Computed values

* Sc4Rh8Zn2InGe (C2/m): HISS (remark: doubtful: it includes the strain energy of another functional's geometry) mixing enthalpy with respect to R-3m Sc₂Rh₄ZnIn and R-3m Sc₂Rh₄ZnGe -5.125 meV atom⁻¹